Calculations on NbAl (space group #65) with PET-OMat-S (machine-learned potential) yield a volume of 17.0 Å³/atom.